[r2SCAN] PdRhZrSc (F-43m): plasma frequency = 5.46 eV, rms Fermi velocity = 5.13 ×10⁵ m/s, resistivity times mean free path = 8.73 ×10⁻¹⁶ Ω m²
[r2SCAN] GdYW2Si2C (Cm): plasma frequency = 2.37 eV, rms Fermi velocity = 3.73 ×10⁵ m/s, resistivity times mean free path = 37.3 ×10⁻¹⁶ Ω m², lowest plasma frequency = 2.26 eV, highest plasma frequency = 2.49 eV, resistivity times mean free path along best axis = 32.7 ×10⁻¹⁶ Ω m²
[r2SCAN] Pu2CrNaN4 (Cmcm): plasma frequency = 0.88 eV, rms Fermi velocity = 1.14 ×10⁵ m/s, resistivity times mean free path = 87.3 ×10⁻¹⁶ Ω m², lowest plasma frequency = 0.72 eV, highest plasma frequency = 1.09 eV, resistivity times mean free path along best axis = 59.4 ×10⁻¹⁶ Ω m²
[r2SCAN] TlFr2F4 (I4/mmm): plasma frequency = 2.16 eV, rms Fermi velocity = 5.19 ×10⁵ m/s, resistivity times mean free path = 55.5 ×10⁻¹⁶ Ω m², lowest plasma frequency = 0.32 eV, highest plasma frequency = 2.64 eV, resistivity times mean free path along best axis = 37.2 ×10⁻¹⁶ Ω m²
[r2SCAN] Y6SnS4 (Cmcm): plasma frequency = 2.22 eV, rms Fermi velocity = 3.47 ×10⁵ m/s, resistivity times mean free path = 38.7 ×10⁻¹⁶ Ω m², lowest plasma frequency = 1.74 eV, highest plasma frequency = 2.46 eV, resistivity times mean free path along best axis = 30.1 ×10⁻¹⁶ Ω m²
[r2SCAN+rVV10] ZrAgKTeSe2 (P21/m): plasma frequency = 0.21 eV, rms Fermi velocity = 1.59 ×10⁵ m/s, lowest plasma frequency = 0.10 eV, highest plasma frequency = 0.31 eV, resistivity times mean free path along best axis = 965 ×10⁻¹⁶ Ω m²
[r2SCAN] Au3AgSc4 (R-3m): plasma frequency = 4.70 eV, rms Fermi velocity = 5.16 ×10⁵ m/s, resistivity times mean free path = 11.9 ×10⁻¹⁶ Ω m², lowest plasma frequency = 4.49 eV, highest plasma frequency = 4.80 eV, resistivity times mean free path along best axis = 11.5 ×10⁻¹⁶ Ω m²
[r2SCAN+rVV10] SnAg2YCl8 (P2/m): plasma frequency = 1.51 eV, rms Fermi velocity = 2.93 ×10⁵ m/s, resistivity times mean free path = 65.2 ×10⁻¹⁶ Ω m², lowest plasma frequency = 0.58 eV, highest plasma frequency = 2.26 eV, resistivity times mean free path along best axis = 29.9 ×10⁻¹⁶ Ω m²
[r2SCAN] Cu15Si4-type Li15Ge4: plasma frequency = 1.65 eV, rms Fermi velocity = 2.18 ×10⁵ m/s, resistivity times mean free path = 44.7 ×10⁻¹⁶ Ω m²
[r2SCAN] CoSmSi3 (I4mm): plasma frequency = 4.01 eV, rms Fermi velocity = 5.56 ×10⁵ m/s, resistivity times mean free path = 18.4 ×10⁻¹⁶ Ω m², lowest plasma frequency = 3.39 eV, highest plasma frequency = 4.28 eV, resistivity times mean free path along best axis = 17.4 ×10⁻¹⁶ Ω m²
[r2SCAN] SnPtY2 (P21/m): plasma frequency = 2.40 eV, rms Fermi velocity = 4.81 ×10⁵ m/s, resistivity times mean free path = 43.9 ×10⁻¹⁶ Ω m², lowest plasma frequency = 1.24 eV, highest plasma frequency = 2.93 eV, resistivity times mean free path along best axis = 29.0 ×10⁻¹⁶ Ω m²
[r2SCAN] U3MnSb5 (P63/mcm): plasma frequency = 2.75 eV, rms Fermi velocity = 3.94 ×10⁵ m/s, resistivity times mean free path = 36.9 ×10⁻¹⁶ Ω m², lowest plasma frequency = 1.83 eV, highest plasma frequency = 4.00 eV, resistivity times mean free path along best axis = 20.5 ×10⁻¹⁶ Ω m²
[r2SCAN] PtRh2 (P-3m1): plasma frequency = 8.32 eV, rms Fermi velocity = 5.00 ×10⁵ m/s, resistivity times mean free path = 3.84 ×10⁻¹⁶ Ω m², lowest plasma frequency = 7.54 eV, highest plasma frequency = 8.69 eV, resistivity times mean free path along best axis = 3.59 ×10⁻¹⁶ Ω m²
[r2SCAN] In2YCa3 (Pmc21): plasma frequency = 1.83 eV, rms Fermi velocity = 2.28 ×10⁵ m/s, resistivity times mean free path = 35.9 ×10⁻¹⁶ Ω m², lowest plasma frequency = 1.43 eV, highest plasma frequency = 2.33 eV, resistivity times mean free path along best axis = 24.6 ×10⁻¹⁶ Ω m²
[r2SCAN] Rh2NiCr (P4/mmm): plasma frequency = 6.07 eV, rms Fermi velocity = 4.36 ×10⁵ m/s, resistivity times mean free path = 6.27 ×10⁻¹⁶ Ω m², lowest plasma frequency = 5.74 eV, highest plasma frequency = 6.23 eV, resistivity times mean free path along best axis = 5.94 ×10⁻¹⁶ Ω m²
[r2SCAN] CuNi5Sc6 (Cmmm): plasma frequency = 5.57 eV, rms Fermi velocity = 5.33 ×10⁵ m/s, resistivity times mean free path = 8.72 ×10⁻¹⁶ Ω m², lowest plasma frequency = 5.47 eV, highest plasma frequency = 5.66 eV, resistivity times mean free path along best axis = 8.44 ×10⁻¹⁶ Ω m²
[r2SCAN] V2IrPd3 (Pmm2): plasma frequency = 2.83 eV, rms Fermi velocity = 2.48 ×10⁵ m/s, resistivity times mean free path = 18.5 ×10⁻¹⁶ Ω m², lowest plasma frequency = 2.32 eV, highest plasma frequency = 3.59 eV, resistivity times mean free path along best axis = 13.3 ×10⁻¹⁶ Ω m²
[r2SCAN] Au2RuLa6 (P21/c): plasma frequency = 1.69 eV, rms Fermi velocity = 1.95 ×10⁵ m/s, resistivity times mean free path = 35.8 ×10⁻¹⁶ Ω m², lowest plasma frequency = 1.59 eV, highest plasma frequency = 1.78 eV, resistivity times mean free path along best axis = 31.8 ×10⁻¹⁶ Ω m²
[r2SCAN] In2PdCo2Sc5 (P4/mbm): plasma frequency = 2.47 eV, rms Fermi velocity = 2.81 ×10⁵ m/s, resistivity times mean free path = 26.4 ×10⁻¹⁶ Ω m², lowest plasma frequency = 2.10 eV, highest plasma frequency = 3.08 eV, resistivity times mean free path along best axis = 21.4 ×10⁻¹⁶ Ω m²
[r2SCAN] Sm5Ge3C (P63/mcm): plasma frequency = 1.71 eV, rms Fermi velocity = 1.74 ×10⁵ m/s, resistivity times mean free path = 33.3 ×10⁻¹⁶ Ω m², lowest plasma frequency = 0.96 eV, highest plasma frequency = 2.62 eV, resistivity times mean free path along best axis = 15.1 ×10⁻¹⁶ Ω m²
[r2SCAN+rVV10] PdLaSr (Cmcm): plasma frequency = 3.33 eV, rms Fermi velocity = 3.95 ×10⁵ m/s, resistivity times mean free path = 18.7 ×10⁻¹⁶ Ω m², lowest plasma frequency = 2.49 eV, highest plasma frequency = 4.19 eV, resistivity times mean free path along best axis = 12.2 ×10⁻¹⁶ Ω m²
[r2SCAN] Hf2Co12P7 (P-6): plasma frequency = 0.81 eV, rms Fermi velocity = 1.01 ×10⁵ m/s, resistivity times mean free path = 92.4 ×10⁻¹⁶ Ω m², lowest plasma frequency = 0.78 eV, highest plasma frequency = 0.87 eV, resistivity times mean free path along best axis = 64.5 ×10⁻¹⁶ Ω m²
[r2SCAN] Ta2IrAu (P4/mmm): plasma frequency = 6.26 eV, rms Fermi velocity = 5.92 ×10⁵ m/s, resistivity times mean free path = 7.82 ×10⁻¹⁶ Ω m², lowest plasma frequency = 4.54 eV, highest plasma frequency = 6.96 eV, resistivity times mean free path along best axis = 6.27 ×10⁻¹⁶ Ω m²
[r2SCAN] AlSc3 (Immm): plasma frequency = 3.20 eV, rms Fermi velocity = 3.18 ×10⁵ m/s, resistivity times mean free path = 16.1 ×10⁻¹⁶ Ω m², lowest plasma frequency = 2.90 eV, highest plasma frequency = 3.35 eV, resistivity times mean free path along best axis = 14.7 ×10⁻¹⁶ Ω m²